First-principles data

crystal; space group; system; method; remark; result
CaIrRuSn2; I-4m2, no. 119; -; PET-OMAD-S (machine-learned potential); -; lowest ω_opt(Γ) (< 0 if imaginary) 65.35 cm^-1
Ti2NbIr; Ama2; -; r2SCAN meta-GGA; -; V/N 16.0 Å3/atom
SrNiSi; P4/nmm, no. 129; -; TPSS; -; E_form -0.48 eV per atom
AgAuAl2O4; P-6m2, no. 187; at 2.5 GPa; GGA-PBEsol; -; V/N 10.9 Å3/atom
Ir2CuAl; Fm-3m; -; HSEsol; -; bulk modulus 267 GPa
Li3CrMo2O6; C2/m, no. 12; -; vdW-DF-cx; "not the ground state; doubtful"; excess enthalpy over a mechanical mixture of R-3m LiMoO2 and R-3m LiCrO2 37.69 meV atom⁻¹
Na3LuBr6; R3, no. 146; -; PET-MAD-S 1.6+D3(BJ) (machine-learned potential); -; "elastic modulus C44 11.36 GPa; ν (Hill average) 0.313; longitudinal acoustic velocity (polycrystalline average) 2.831 km/s; aggregate shear-wave velocity VS 1.478 km/s; θD from elastic constants 159.7 K"
Ga4NAs3; Pmm2, no. 25; -; PBEsol+D3(BJ)+SOC; -; density of states N(E) averaged over approximately EF ± 0.2 eV 0.031 states/eV per atom